DFT results

An O atom (bonded to 2 In and 1 Ga; 3.87 Å from the defect) at interstitial H (charge +1; as a hydroxyl; nearest metals Zn at 2.5 Å, In at 2.6 Å, Zn at 2.6 Å, In at 2.8 Å and In at 3.0 Å) in low-density amorphous InGaZnO4 (4.75 g/cm³) was studied in r2SCAN (remark: not checked against measurements; a learned potential made the glass; without the cell's charged background, about 0.2 eV higher per unit of positive charge; with the core hole its sign may differ), where its initial-state O 1s binding-energy shift (relative to its element's mean in the defect-free film) equals -0.20 eV and its initial-state O 1s binding-energy shift (relative to the same atom without the defect) equals -0.04 eV.